Computed values

- GeNTe(023) surface [C2/m], outermost layer half a layer of Te, subsurface Ge, from the bulk band edges: r2SCAN+rVV10 electron affinity 3.9 eV
- KNiPO4·H2O(100) surface [Pmn2_1], outermost layer O, subsurface H, from the bulk band edges: HSE06 electron affinity 1.6 eV